DFT results

When a neutral Te monovacancy in CdMn3Te4 in P-43m (μ_Te at the Te-rich limit) is calculated with r²SCAN+rVV10, the formation energy is 3.34 eV.

We ran B3LYP on Sr15Sn(CN2)16 in R3m and found that its ΔHf is -0.87 eV atom⁻¹.

When SrTa4C4 in I4/m is calculated with GGA-PBEsol, the elastic shear modulus is 109 GPa and the E-modulus is 276 GPa.

We ran r²SCAN on ordered Mg0.75Zn0.25O in Cmmm and found that its ΔHf is -2.62 eV atom⁻¹.

We ran a hydrogen-like model (on r²SCAN's band mass) on H in an interstitial position in Ca3PbO in P63/mmc (remark: a hydrogen-like estimate) and found that its HSE06 defect acceptor level above the VBM is 0.00 eV and its HSE06 depth of the defect's deepest level from the nearer band edge is 0.00 eV.

When CsKSc8Ti2B16O4 in P2/m is calculated with r²SCAN+rVV10, the average volume per atom is 10.8 Å^3/atom.

We ran r²SCAN+U on GeMo31O47N in P1 and found that its energy above the convex hull of competing phases is 14 meV/atom.

When B3Se2S in C2/m is calculated with HSE, the ΔHf is -0.32 eV atom⁻¹.

When CuS2O7 in C2/c is calculated with r²SCAN+U+rVV10, the B0 is 37 GPa.

When Cs2PbTiO4 in R-3m is calculated with r²SCAN, the average volume per atom is 23.9 Å^3/atom.

We ran r²SCAN on Co4IrPt4 in Cmmm and found that its calculated density is 16.46 g/cm3, its energy above the convex hull of competing phases is 33 meV/atom, its cohesive energy Ec is 5.51 eV atom⁻¹ and its Fermi-level density of states is 0.58 per eV per atom.

We ran r²SCAN on orthorhombic perovskite CaVO3 and found that its calculated density is 4.33 g/cm3, its energy above the convex hull of competing phases is -15 meV/atom, its cohesive energy Ec is 6.08 eV atom⁻¹ and its Fermi-level density of states is 0.31 per eV per atom. As measured, CaVO3 (Pnma) has a density of 4.291 g/cm³ (perovskite type, X-ray cell volume).

When LaAlN2 in P3121 is calculated with r²SCAN+rVV10, the ΔHf is -1.65 eV atom⁻¹.

When Cs2Pd3Ir6Te12 in P-31m is calculated with r²SCAN, the calculated density is 8.68 g/cm3, the energy above the convex hull of competing phases is 115 meV/atom, the cohesive energy Ec is 4.01 eV atom⁻¹ and the Fermi-level density of states is 0.68 per eV per atom.

When ZnPdO2 in P42/mmc is calculated with HSE, the average volume per atom is 12.2 Å^3/atom.

When PtIrO4(010) in Cmmm is calculated with r²SCAN, the electron work function is 6.68 eV.

We ran r²SCAN on MgScBO4 in Pnma and found that its ΔHf is -3.21 eV atom⁻¹.

When K2Zn3H8 in Pc is calculated with r²SCAN, the calculated density is 2.48 g/cm3, the energy above the convex hull of competing phases is 25 meV/atom and the cohesive energy Ec is 2.07 eV atom⁻¹.

When Ta2ReZn(210) in Fm-3m is calculated with GGA-PBEsol, the γ_surf is 2.36 J/m^2.

We ran r²SCAN on the (0001) surface of In2Ti4N3 in P-3m1 and found that its γ_surf is 0.51 J/m^2.

We ran r²SCAN on AgBi2Te4 in C2/m and found that its calculated density is 7.49 g/cm3, its energy above the convex hull of competing phases is 59 meV/atom, its cohesive energy Ec is 2.52 eV atom⁻¹ and its Fermi-level density of states is 0.54 per eV per atom.

When BeAlPSe in P3m1 is calculated with HSE, the computed bandgap energy is 2.71 eV.

We ran r²SCAN on Sr3PbAl2Sb2O12 in P-4m2 and found that its average volume per atom is 11.8 Å^3/atom.

When Magnéli phase Ti8O15 is calculated with r²SCAN (remark: the magnetic order is undecided), the largest site-resolved magnetic moment is 0.31 μB, the magnetization is 0.05 T, the modulus of the electron spin polarization P(EF) is 89 % and the lowest energy among non-FM spin configurations, referenced to FM is -2 meV per magnetic atom.

When Ag23CuS8Br8(001) in Cm is calculated with r²SCAN, the γ_surf is 0.22 J/m^2.

When YAlN2 in Pnma is calculated with r²SCAN, the calculated density is 4.97 g/cm3, the energy above the convex hull of competing phases is 132 meV/atom and the cohesive energy Ec is 5.99 eV atom⁻¹.

We ran r²SCAN on Nb6ZnC3Sb2 in Cmcm and found that its magnetization M is 0.00 Bohr magnetons per atom.

When ZnSc2Se4(100) in Fd-3m is calculated with r²SCAN+rVV10 (remark: may be polar), the γ_surf is 0.78 J/m^2.

We ran r²SCAN on La3SmSi4O5N6 in P213 (remark: 4f levels left out) and found that its computed bandgap energy is 3.94 eV.

When NaScHf2S6 in P-31m is calculated with r²SCAN, the ΔHf is -1.89 eV atom⁻¹.

We ran r²SCAN+rVV10 on LaBiIn2S6 in Pmn21 and found that its B0 is 33 GPa.

When LaCuGeO(102) in P4/nmm is calculated with r²SCAN (remark: on (102), nearest to La and O), the final-state energy for NH3 dissociation onto adjacent sites (r2SCAN) is -0.22 eV.